Computed values

Crystal, Space group, Case, Functional, Result
Ba8Pt5, "Amm2, orthorhombic", "Va_{Ba}^{×} defect (4-fold site), 26-atom cell", r2SCAN+SOC, density of states within about 0.4 eV of the Fermi level 0.612 states/eV per atom
Ni8CuAu, "C2/m, monoclinic", -, PBEsol+SOC, net magnetic moment 0.4 μB per atom